Simulation summary

According to r2SCAN, an O atom (bonded to 1 In, 2 Ga and 1 Zn; 3.71 Å from the defect) at interstitial H (charge -1; as a hydroxyl; nearest metals In at 2.6 Å, In at 2.7 Å, In at 2.9 Å, Ga at 3.1 Å and In at 3.3 Å) in InGaZnO$_{4}$ (amorphous, low density, 5.53 g/cm³) (remark: such values missed their lab check; a learned potential made the glass; metals trap two of the electrons, and in HSE06 such forms are almost never as stable as charge +1) has a quadrupole coupling C_Q of ¹⁷O of -3.03 MHz and a field-gradient asymmetry η of 0.42.